hydroxylated m-ZrO$_2$($\bar{1}$11) (4.5 bridging OH nm⁻²), reaction (O)2Zr(NMe2)2* + H2O → (O)2Zr(NMe2)(OH)* + HNMe2 (co-reactant's ligand exchange; following O-H* + Zr(NMe2)4 → O-Zr(NMe2)3* + HNMe2 and then O-H* + O-Zr(NMe2)3* → (O)2Zr(NMe2)2* + HNMe2; the grafted Zr is bonded to four O of the surface), lateral cell area of 1.33 nm² by HSE06-D3(BJ)//r2SCAN+rVV10 (remark: r2SCAN+rVV10 missed its lab check on barriers; a higher saddle may lie on the way; the path ends above the lowest product, and the step's own rise may be far lower; the saddle covers only a later part of the step) -> energetic span of the reaction path, desorption included (largest rise from any state to a later one) 1.65 eV